Simulation summary

crystal & symmetry & system & method & remark & result \\
\hline
CdAu2GeS4 & Pmn21, orthorhombic & - & DFT-PBEsol & - & median energy of the optical transitions 4.311 eV \\
Zn2PdY3 & P4/mmm, tetragonal & -2.4% strain applied along the [001] axis & DFT (LDA) & - & density of states within about 0.2 eV of the Fermi level 0.677 states/eV per atom \\
C6H12N2S4 & P-1, triclinic & pressure: 2 GPa & MACE-MPA-0+D3(BJ) (machine-learned potential) & doubtful: it relaxed to a cell whose proportions differ from the given one's by over 8% & volume 10 Å³ per atom \\
ordered Mg0.5Zn1.5MnSSe2 & Cm, monoclinic & - & PET-OMat-S+D3(BJ) (machine-learned potential) & - & bulk modulus 60 GPa \\
NbCr3Cu2S8 & R-3m, rhombohedral & - & DFT-HSE06 & - & net moment 0.6 μB per atom \\
AuCuPd4 & C2/m, monoclinic & - & optB86b-vdW & - & density of states within about 0.2 eV of the Fermi level 1.382 states/eV per atom \\
ordered Zr0.5Ti3.5AuAg & I4mm, tetragonal & (001) biaxial strain, ε = +2.25% & WC & - & density of states within about 0.4 eV of the Fermi level 0.792 states/eV per atom \\
Ni2UB2C & I4/mmm, tetragonal & +1.5% strain applied along the [110] axis & DFT-PBEsol & - & lattice constant a 3.470 Å; lattice constant c 10.40 Å; density 10.32 g/cm³; mean distance to the nearest neighbour 1.842 Å; shortest distance from Ni to its first shell of neighbours 2.050 Å; longest distance from Ni to its first shell of neighbours 2.050 Å \\